{"compound": "BaGa2As2", "space_group": "No. 14", "method": "r2SCAN+rVV10 and r2SCAN", "strongest IR peak position [1/cm]": 158, "IIR of the strongest band [km/mol]": 284, "combined IR intensity of all vibrational modes [km/mol]": 1225, "highest infrared-active longitudinal optical mode frequency [1/cm]": 255}
{"compound": "AgMg3(CO3)4", "space_group": "No. 5", "method": "r2SCAN and HSE06", "strongest IR peak position [1/cm]": 1401, "IIR of the strongest band [km/mol]": 4085, "combined IR intensity of all vibrational modes [km/mol]": 16751, "highest infrared-active longitudinal optical mode frequency [1/cm]": 1585}
{"compound": "Al8SbAs7", "space_group": "No. 216", "method": "r2SCAN", "strongest IR peak position [1/cm]": 352, "IIR of the strongest band [km/mol]": 3724, "combined IR intensity of all vibrational modes [km/mol]": 5363, "highest infrared-active longitudinal optical mode frequency [1/cm]": 389}
{"compound": "Ba2RuF8", "space_group": "C2/m", "method": "r2SCAN and HSE06", "strongest IR peak position [1/cm]": 623, "IIR of the strongest band [km/mol]": 666, "combined IR intensity of all vibrational modes [km/mol]": 2963, "highest infrared-active longitudinal optical mode frequency [1/cm]": 687}
{"compound": "CuZn(OH)3Cl", "space_group": "P21/m", "method": "r2SCAN+rVV10 and HSE06", "strongest IR peak position [1/cm]": 3659, "IIR of the strongest band [km/mol]": 1094, "combined IR intensity of all vibrational modes [km/mol]": 4224, "highest infrared-active longitudinal optical mode frequency [1/cm]": 3695}
{"compound": "Cu3VO6", "space_group": "No. 36", "method": "r2SCAN and HSE06", "strongest IR peak position [1/cm]": 651, "IIR of the strongest band [km/mol]": 2011, "combined IR intensity of all vibrational modes [km/mol]": 6896, "highest infrared-active longitudinal optical mode frequency [1/cm]": 985}
{"compound": "LaYO3", "space_group": "No. 11", "method": "r2SCAN", "strongest IR peak position [1/cm]": 332, "IIR of the strongest band [km/mol]": 889, "combined IR intensity of all vibrational modes [km/mol]": 4000, "highest infrared-active longitudinal optical mode frequency [1/cm]": 610}
{"compound": "ZnSe", "space_group": "No. 186", "experiment": "ZnSe (F-43m): zone-centre LO phonon 250 cm⁻¹ (300 K, Raman)", "method": "r2SCAN", "strongest IR peak position [1/cm]": 205, "IIR of the strongest band [km/mol]": 214, "combined IR intensity of all vibrational modes [km/mol]": 343, "highest infrared-active longitudinal optical mode frequency [1/cm]": 249}
{"compound": "TmBi2O4I", "space_group": "No. 123", "method": "r2SCAN", "strongest IR peak position [1/cm]": 256, "IIR of the strongest band [km/mol]": 4529, "combined IR intensity of all vibrational modes [km/mol]": 7404, "highest infrared-active longitudinal optical mode frequency [1/cm]": 530}
{"compound": "MgCd2Se2S", "space_group": "Cmc21", "method": "r2SCAN+rVV10 and r2SCAN", "strongest IR peak position [1/cm]": 278, "IIR of the strongest band [km/mol]": 309, "combined IR intensity of all vibrational modes [km/mol]": 1446, "highest infrared-active longitudinal optical mode frequency [1/cm]": 373}
{"compound": "Cd4TeSe3", "space_group": "No. 25", "method": "r2SCAN+rVV10 and r2SCAN", "strongest IR peak position [1/cm]": 168, "IIR of the strongest band [km/mol]": 285, "combined IR intensity of all vibrational modes [km/mol]": 1219, "highest infrared-active longitudinal optical mode frequency [1/cm]": 201}
{"compound": "BaAgNbSe4", "space_group": "No. 11", "method": "r2SCAN+rVV10 and r2SCAN", "strongest IR peak position [1/cm]": 335, "IIR of the strongest band [km/mol]": 286, "combined IR intensity of all vibrational modes [km/mol]": 1002, "highest infrared-active longitudinal optical mode frequency [1/cm]": 351}
{"compound": "AgCuGa2O4", "space_group": "No. 187", "method": "r2SCAN", "strongest IR peak position [1/cm]": 372, "IIR of the strongest band [km/mol]": 2002, "combined IR intensity of all vibrational modes [km/mol]": 4382, "highest infrared-active longitudinal optical mode frequency [1/cm]": 758}
{"compound": "beta1-K2UF6", "method": "r2SCAN+U and HSE06", "strongest IR peak position [1/cm]": 158, "IIR of the strongest band [km/mol]": 715, "combined IR intensity of all vibrational modes [km/mol]": 2165, "highest infrared-active longitudinal optical mode frequency [1/cm]": 446}
{"compound": "2H delafossite CuFeO2", "method": "r2SCAN+U and HSE06", "strongest IR peak position [1/cm]": 346, "IIR of the strongest band [km/mol]": 2020, "combined IR intensity of all vibrational modes [km/mol]": 2641, "highest infrared-active longitudinal optical mode frequency [1/cm]": 706}
{"compound": "BaSr3Sn2", "space_group": "No. 26", "method": "r2SCAN", "strongest IR peak position [1/cm]": 122, "IIR of the strongest band [km/mol]": 162, "combined IR intensity of all vibrational modes [km/mol]": 1269, "highest infrared-active longitudinal optical mode frequency [1/cm]": 144}
{"compound": "SiTe2", "space_group": "No. 122", "method": "r2SCAN+rVV10 and r2SCAN", "strongest IR peak position [1/cm]": 339, "IIR of the strongest band [km/mol]": 455, "combined IR intensity of all vibrational modes [km/mol]": 762, "highest infrared-active longitudinal optical mode frequency [1/cm]": 387}
{"compound": "Ca2LaSbO6", "space_group": "No. 7", "method": "r2SCAN", "strongest IR peak position [1/cm]": 378, "IIR of the strongest band [km/mol]": 904, "combined IR intensity of all vibrational modes [km/mol]": 7597, "highest infrared-active longitudinal optical mode frequency [1/cm]": 698}
{"compound": "Sr6HfO8", "space_group": "No. 225", "method": "r2SCAN", "strongest IR peak position [1/cm]": 275, "IIR of the strongest band [km/mol]": 4856, "combined IR intensity of all vibrational modes [km/mol]": 9827, "highest infrared-active longitudinal optical mode frequency [1/cm]": 515}
{"compound": "Cr(BF4)2", "space_group": "No. 15", "method": "r2SCAN+U and HSE06", "strongest IR peak position [1/cm]": 871, "IIR of the strongest band [km/mol]": 1514, "combined IR intensity of all vibrational modes [km/mol]": 4646, "highest infrared-active longitudinal optical mode frequency [1/cm]": 1286}
{"compound": "ZnIn2S4", "space_group": "R3m", "method": "r2SCAN+rVV10 and r2SCAN", "strongest IR peak position [1/cm]": 238, "IIR of the strongest band [km/mol]": 339, "combined IR intensity of all vibrational modes [km/mol]": 2333, "highest infrared-active longitudinal optical mode frequency [1/cm]": 385}
{"compound": "Sr3P14", "space_group": "No. 14", "method": "r2SCAN", "strongest IR peak position [1/cm]": 115, "IIR of the strongest band [km/mol]": 277, "combined IR intensity of all vibrational modes [km/mol]": 1824, "highest infrared-active longitudinal optical mode frequency [1/cm]": 471}
{"compound": "CaLaMgTaO6", "space_group": "Pc", "method": "r2SCAN", "strongest IR peak position [1/cm]": 353, "IIR of the strongest band [km/mol]": 681, "combined IR intensity of all vibrational modes [km/mol]": 9642, "highest infrared-active longitudinal optical mode frequency [1/cm]": 777}
{"compound": "SrCaP2", "space_group": "No. 189", "method": "r2SCAN+rVV10 and r2SCAN", "strongest IR peak position [1/cm]": 240, "IIR of the strongest band [km/mol]": 381, "combined IR intensity of all vibrational modes [km/mol]": 1286, "highest infrared-active longitudinal optical mode frequency [1/cm]": 307}
{"compound": "Se", "space_group": "C2221", "method": "r2SCAN+rVV10 and r2SCAN", "strongest IR peak position [1/cm]": 296, "IIR of the strongest band [km/mol]": 6.20, "combined IR intensity of all vibrational modes [km/mol]": 9.31, "highest infrared-active longitudinal optical mode frequency [1/cm]": 298}
{"compound": "RbVOF3", "space_group": "No. 55", "method": "r2SCAN+U and HSE06", "strongest IR peak position [1/cm]": 496, "IIR of the strongest band [km/mol]": 440, "combined IR intensity of all vibrational modes [km/mol]": 1936, "highest infrared-active longitudinal optical mode frequency [1/cm]": 1058}
{"compound": "La3YSc4O12", "space_group": "No. 6", "method": "r2SCAN", "strongest IR peak position [1/cm]": 359, "IIR of the strongest band [km/mol]": 2230, "combined IR intensity of all vibrational modes [km/mol]": 22079, "highest infrared-active longitudinal optical mode frequency [1/cm]": 669}
{"compound": "CdBeSe2", "space_group": "No. 8", "method": "r2SCAN", "strongest IR peak position [1/cm]": 385, "IIR of the strongest band [km/mol]": 349, "combined IR intensity of all vibrational modes [km/mol]": 1492, "highest infrared-active longitudinal optical mode frequency [1/cm]": 516}
{"compound": "BaLa2MnSe5", "space_group": "No. 140", "method": "r2SCAN+rVV10 and PBEsol+U", "strongest IR peak position [1/cm]": 129, "IIR of the strongest band [km/mol]": 443, "combined IR intensity of all vibrational modes [km/mol]": 2527, "highest infrared-active longitudinal optical mode frequency [1/cm]": 295}
{"compound": "RbSb2", "space_group": "No. 12", "method": "r2SCAN+rVV10 and r2SCAN", "strongest IR peak position [1/cm]": 91, "IIR of the strongest band [km/mol]": 33.0, "combined IR intensity of all vibrational modes [km/mol]": 108, "highest infrared-active longitudinal optical mode frequency [1/cm]": 186}
{"compound": "chlorosodalite (Na4Al3Si3O12Cl)", "method": "r2SCAN", "strongest IR peak position [1/cm]": 970, "IIR of the strongest band [km/mol]": 3987, "combined IR intensity of all vibrational modes [km/mol]": 12506, "highest infrared-active longitudinal optical mode frequency [1/cm]": 1071}
{"compound": "Bi6MnTe10", "space_group": "No. 166", "method": "r2SCAN+rVV10 and PBEsol+U", "strongest IR peak position [1/cm]": 71, "IIR of the strongest band [km/mol]": 3985, "combined IR intensity of all vibrational modes [km/mol]": 7532, "highest infrared-active longitudinal optical mode frequency [1/cm]": 156}